DFT results

Task: estimate the transition-state theory on HSE06-D3(BJ)//r²SCAN+rVV10 result for the reaction O-H* + O-Mn(EtCp)* → (O)2Mn* + EtCpH (later ligand exchange; following O-H* + Mn(EtCp)2 → O-Mn(EtCp)* + EtCpH; the grafted Mn is bonded to one O and one OH of the surface) on amorphous SiO2 with 4.1 OH per nm² (1.45 nm² cell) (remark: r2SCAN+rVV10 missed its lab check on barriers; one patch of a glass that a learned potential made; the products lie above the transition state; the reference surface isn't in its lowest form).
Answer: log10 of the rate constant of crossing the barrier in s⁻¹ (from the start of the path, 100 °C) 8.0, log10 of the rate constant of crossing the barrier in s⁻¹ (from the start of the path, 200 °C) 8.9, log10 of the rate constant of crossing the barrier in s⁻¹ (from the start of the path, 300 °C) 9.4 and log10 of the rate constant of crossing the barrier in s⁻¹ (from the start of the path, 400 °C) 9.8

Q: What does transition-state theory on rev-vdW-DF2//r²SCAN+rVV10 give for the reaction SiHCl2* → SiCl2* + H* (decomposition of an adsorbed fragment; the group's H moves to a surface Si atom that is three or more bonds from its site, and its Si atom bonds to a surface Si atom that is two bonds from its site) at the two atoms of one dimer (Si-SiHCl2 and Si-H) on otherwise clean Si(001)-(2×1) surface (2.36 nm² simulation cell) (remark: r2SCAN+rVV10 missed its lab check on barriers; a lower path may exist; the reference surface relaxed to a lower form)?
A: The log10 of the rate constant of crossing the barrier in s⁻¹ (400 °C) is 2.4, the log10 of the rate constant of crossing the barrier in s⁻¹ (600 °C) is 4.8, the log10 of the rate constant of crossing the barrier in s⁻¹ (800 °C) is 6.2 and the log10 of the rate constant of crossing the barrier in s⁻¹ (1000 °C) is 7.2.

Q: What does transition-state theory on r²SCAN+rVV10 give for the reaction N-H* + In(NMe2)3 → N-In(NMe2)2* + HNMe2 (first ligand exchange) on β-Si₃N₄(0001) with respective NH₂ and NH surface densities of 6.0 and 6.0 nm⁻² (computational cell spanning 1.50 nm^2) (remark: this method missed its lab check on barriers)?
A: The log10 of the rate constant of crossing the barrier in s⁻¹ (from the adsorbed state, 100 °C) is 7.3, the log10 of the rate constant of crossing the barrier in s⁻¹ (from the adsorbed state, 200 °C) is 8.5, the log10 of the rate constant of crossing the barrier in s⁻¹ (from the adsorbed state, 300 °C) is 9.2 and the log10 of the rate constant of crossing the barrier in s⁻¹ (from the adsorbed state, 400 °C) is 9.8.

Q: What does transition-state theory on HSE06-D3(BJ)//r²SCAN+rVV10 give for the reaction Si-H* + InMe3 → Si-InMe2* + CH4 (ligand exchange on a hydrogen-ended surface) on Si₀.₅Ge₀.₅(100)-(2×1) slab whose dimer atoms each carry one H (1.22 nm² simulation cell) (remark: not checked against measurements; one random arrangement of the alloy)?
A: The log10 of the rate constant of crossing the barrier in s⁻¹ (from the adsorbed state, 300 °C) is 3.2 and the log10 of the rate constant of crossing the barrier in s⁻¹ (from the adsorbed state, 400 °C) is 4.6.

Task: estimate the transition-state theory on HSE06-D3(BJ)//r²SCAN+rVV10 with a ωB97M-V cluster correction result for the reaction GeH2* → Ge* + H2(g) (elimination from an adsorbed fragment; the group's H leaves with one of its own H atoms) bridging the two atoms of one dimer (Ge and Ge) on otherwise hydrogen-covered germanium (001)-(2×1) surface (2.56 nm² simulation cell) (remark: not checked against measurements; the surface rearranged as it relaxed).
Answer: log10 of the rate constant of crossing the barrier in s⁻¹ (300 °C) 2.9, log10 of the rate constant of crossing the barrier in s⁻¹ (400 °C) 4.5 and log10 of the rate constant of crossing the barrier in s⁻¹ (500 °C) 5.6